| compound | theory | remark | result |
|---|---|---|---|
| hexagonal SrPd5 (10-10) on top of rhombohedral KHoS2 (10-14) | r2SCAN+rVV10 | - | minimum interfacial distance 2.27 angstrom; interfacial dipole shift 1.55 eV |
| hexagonal BaAg5 (10-10) on top of tetragonal BaTiO3 (210) | r2SCAN+rVV10 | this method failed a lab check: work of separation | work of separation (WoS) 1.24 J/m² |